First-principles data

1. baddeleyite-type hafnium oxide, titanium substitutional on hafnium adjacent to a lithium interstitial, charge 0, spin 1/2, about C1 symmetry, nucleus: O with 1 Ti at 2.12 Å and 3 Hf at 2.13 to 2.22 Å, 2.12 Å from the atom with the most spin: DD-PBE0 on HSE06 geometries isotropic hyperfine interaction with the oxygen-17 nucleus 1.86 MHz, A_dip(¹⁷O) (A∥ = A_iso + 2A_dip) -1.84 MHz, electric quadrupole interaction constant eQV_zz/h of O-17 0.83 MHz, spin-up minus spin-down electron count in the atom's Voronoi cell 0.014 electrons
2. monoclinic zirconia, osmium substitutional on zirconium, charge 0, spin 1, about C1 symmetry, nucleus: O with 1 Os at 1.92 Å and 2 Zr at 2.08 to 2.22 Å, 1.92 Å from the atom with the most spin: PBEsol on HSE06 geometries isotropic hyperfine interaction with the oxygen-17 nucleus -2.82 MHz, A_dip(¹⁷O) (A∥ = A_iso + 2A_dip) 6.39 MHz, electric quadrupole interaction constant eQV_zz/h of O-17 -3.13 MHz, spin-up minus spin-down electron count in the atom's Voronoi cell 0.174 electrons